{"formula": "LuAsO3", "sg": "R3m, rhombohedral", "xc": "GGA-PBEsol", "volume [Å³ per atom]": 16.4}
{"formula": "D022 Mn3Ga", "sg": "I4/mmm", "case": "at 4 GPa", "xc": "r²SCAN", "volume [Å³ per atom]": 12.5}